{"formula": "Ga2TeSe2", "sg": "Cc, no. 9", "xc": "r2SCAN+rVV10", "shear modulus [GPa]": 22, "Young's modulus [GPa]": 55}